We ran r²SCAN on gadolinium zirconium oxide (Gd3ZrO) in Pm-3m, No. 221 and found that its magnetization M is 0.00 μB per atom. We ran r²SCAN on intermetallic Ca8Ga2Al in Immm, No. 71 and found that its magnetization M is 0.05 μB per atom. When intermetallic SrIrZnGa2 in P4/mmm, No. 123 is calculated with r²SCAN, the magnetization M is 0.08 μB per atom. When Mg14CrZn in P-6m2 is calculated with r²SCAN, the magnetization M is 0.00 μB per atom. When thallium silver molybdenum chloride (TlAgMoCl6) in P2_1, No. 4 is calculated with r2SCAN+U+rVV10, the magnetization M is 0.22 μB per atom. When C9H14Br5Cu2N in P-1 is calculated with r2SCAN+rVV10, the magnetization M is 0.00 μB per atom. When KTP-type potassium vanadyl phosphate is calculated with r2SCAN+U, the magnetization M is 0.12 μB per atom. When Tl2AgBr3Cl in Amm2 is calculated with r2SCAN+rVV10, the magnetization M is 0.00 μB per atom. When KNa2ZnF6 in P21/c is calculated with r²SCAN, the magnetization M is 0.10 μB per atom. When barium iridium oxide (Ba11Ir4O24) in I4_1/a, No. 88 is calculated with r²SCAN, the magnetization M is 0.00 μB per atom. We ran r²SCAN on hafnium titanium silicide (Hf2TiSi2) in P4/mbm, No. 127 and found that its magnetization M is 0.00 μB per atom. When lanthanum manganese oxide (La2MnO5) in P2_1/c, No. 14 is calculated with r2SCAN+U, the magnetization M is 0.00 μB per atom. We ran r²SCAN on Ti2Fe2Co2GaAl in P-4m2 and found that its magnetization M is 0.00 μB per atom. When intermetallic CaNi9Sn2 in P4/mbm, No. 127 is calculated with r²SCAN, the magnetization M is 0.00 μB per atom. We ran r²SCAN on ordered Hf0.5Zr0.5CoH3 in Amm2, No. 38 and found that its magnetization M is 0.00 μB per atom. When radium titanium oxide (Ra3Ti3O8) in P-1, No. 2 is calculated with r2SCAN+U, the magnetization M is 0.00 μB per atom. When potassium scandium uranium sulfide (K3ScU2S6) in C2/m, No. 12 is calculated with r2SCAN+rVV10, the magnetization M is 0.50 μB per atom. We ran r²SCAN on intermetallic UIr3 in Pm-3m, No. 221 and found that its magnetization M is 0.13 μB per atom. When intermetallic Ti6Pd5Au in Cmmm, No. 65 is calculated with r²SCAN, the magnetization M is 0.00 μB per atom. We ran r²SCAN on TiV2Ir in F-43m and found that its magnetization M is 0.21 μB per atom. When ordered TiI1.5Br1.5 in P-62m, No. 189 is calculated with r2SCAN+U+rVV10, the magnetization M is 0.00 μB per atom. When titanium niobium sulfide (TiNb3S6) in P6_322, No. 182 is calculated with r²SCAN, the magnetization M is 0.10 μB per atom. When CuTi2O2(PO4)2 in P2_1/c, No. 14 is calculated with r²SCAN, the magnetization M is 0.07 μB per atom. We ran r2SCAN+rVV10 on Rb5US6 in C2/m and found that its magnetization M is 0.08 μB per atom.